## wurtzite AlN, W incorporated on the Al sublattice, net spin 2 μB at charge +1 and 3 μB at charge 0
HISS results
remark: the spin is unsure; such values missed their lab check
vertical emission energy if radiative (electron capture at charge +1): 1.23 eV
vertical photoionization energy (electron release from charge 0): 3.31 eV
vertical emission energy if radiative (hole capture at charge 0): 3.31 eV
vertical photoionization energy (hole release from charge +1): 5.39 eV

## 4H-SiC, B incorporated on the Si sublattice neighboring a C antisite on the Si site, 4H polytype, charge 0, spin 1/2, on the quasi-cubic site of Si and the quasi-cubic site of Si, about C1 symmetry, nucleus: Si with 4 C at 1.88 to 1.92 Å, 4.31 Å from the atom with the most spin
DD-PBE0 on HSE06 geometries results
remark: the isotropic part lacks core polarization
isotropic ²⁹Si hyperfine coupling a: -16.4 MHz
axial ²⁹Si hyperfine coupling b (A∥ = a + 2b): -2.60 MHz

## non-crystalline In-Ga oxide of metal composition In:Ga = 1:1, O atom (bonded to 2 In and 1 Ga; 3.29 Å from the defect) at an O vacancy with one H 2.1 Å away (charge -1; as H on metal; the missing O was bonded to 2 In and 1 Ga; the metals nearest to the vacant site are Ga at 1.6 Å, In at 2.0 Å, In at 2.2 Å, In at 3.7 Å and Ga at 3.7 Å)
LAK on r2SCAN geometries results
remark: such values missed their lab check; a learned potential made the glass; it may ionize in a larger cell; metals trap two of the electrons, and in HSE06 such forms are almost never as stable as charge +1
quadrupole coupling C_Q of ¹⁷O: 3.48 MHz

## zincite (ZnO), Mo incorporated on the Zn sublattice, charge +2, spin 1, about C3v symmetry, nucleus: O with 3 Zn at 1.97 Å and 1 Mo at 2.19 Å, 2.19 Å from the atom with the most spin
DD-PBE0 on HSE06 geometries results
isotropic ¹⁷O hyperfine coupling a: 1.66 MHz
axial ¹⁷O hyperfine coupling b (A∥ = a + 2b): 1.35 MHz
quadrupole coupling eQVzz/h of ¹⁷O: 0.30 MHz
net spin on the atom (in its Voronoi cell): 0.034 electrons